Simulation summary

Compound  System  Theory  Remark  Net Bader charge per area of the lower Ir [e/nm²]  Net Bader charge per area of the TaN [e/nm²]  Net Bader charge per area of the upper Ir [e/nm²]
fcc Ir(111) / 7 atomic planes of Ta-terminated WC-type TaN(0001) / fcc Ir(111) junction  listed from the bottom up, matched at 16:13:16 surface cells, strained by up to 1.8%, each crystal's close-packed rows turned from the last one's by 14° then 14°, the two leads twinned  r²SCAN  an idealized interface  -7.2  14.3  -7.2